DFT results

With rev-vdW-DF2, we obtain for Al_ad on free-standing ML GaSe (remark: a carrier spreads over the cell; not checked against measurements) a binding energy of the free neutral atom to the sheet (positive if bound) of 1.14 eV.
With rev-vdW-DF2, we obtain for S adatom on freestanding monolayer 1T-SnS₂ (remark: not checked against measurements) a binding energy of the free neutral atom to the sheet (positive if bound) of 2.41 eV.
Calculations on Bi adatom on freestanding monolayer 1T-HfSe₂ with rev-vdW-DF2 (remark: not checked against measurements) yield a binding energy of the free neutral atom to the sheet (positive if bound) of 0.80 eV.
Calculations on Se adatom on freestanding monolayer 1T-ZrSe₂ with HSE06 hybrid DFT (remark: depends on the cell's size; not checked against measurements) yield a binding energy of the free neutral atom to the sheet (positive if bound) of 1.69 eV.
With r2SCAN+rVV10, we obtain for W adatom on free-standing monolayer 2H-MoTe₂ (remark: the same atoms are lower as another defect; not checked against measurements) a binding energy of the free neutral atom to the sheet (positive if bound) of 1.65 eV.
Calculations on Cr interstitial impurity inside a free-standing trigonal-prismatic (2H) WSe₂ monolayer with rev-vdW-DF2 (remark: the same atoms are lower as another defect; not checked against measurements) yield a binding energy of the free neutral atom to the sheet (positive if bound) of 0.42 eV.
With r2SCAN+rVV10, we obtain for an adatom of O on free-standing monolayer ZrNCl (β) (remark: the same atoms are lower as another defect; not checked against measurements) a binding energy of the free neutral atom to the sheet (positive if bound) of 1.46 eV.
With HSE06 hybrid DFT, we obtain for interstitial Li inside the layer in free-standing monolayer 2H-MoSe2 (remark: the same atoms are lower as another defect; not checked against measurements) a binding energy of the free neutral atom to the sheet (positive if bound) of -1.09 eV.
Calculations on Se_ad on free-standing ML InSe with rev-vdW-DF2 (remark: the same atoms are lower as another defect; not checked against measurements) yield a binding energy of the free neutral atom to the sheet (positive if bound) of 1.58 eV.
Calculations on an adsorbed H adatom on a free-standing single puckered layer of SnSe with HSE06 hybrid DFT (remark: not checked against measurements) yield a binding energy of the free neutral atom to the sheet (positive if bound) of 0.97 eV.
With r2SCAN+rVV10, we obtain for O adatom on freestanding monolayer 1T-SnSe₂ (remark: the same atoms are lower as another defect; not checked against measurements) a binding energy of the free neutral atom to the sheet (positive if bound) of 3.55 eV.
Calculations on Au adatom on free-standing monolayer 2H-WTe₂ with rev-vdW-DF2 (remark: not checked against measurements) yield a binding energy of the free neutral atom to the sheet (positive if bound) of 1.20 eV.